- MgFBr in P63/mmc, -1.2% uniaxial strain along [1-100]: r²SCAN electron band mass 0.39 m0
- orthorhombic CoIrPtRuSi<sub>8</sub> in No. 25: PBE (remark: doubtful: it includes the strain energy of another functional's geometry) ΔE<sub>f</sub> -0.37 eV atom⁻¹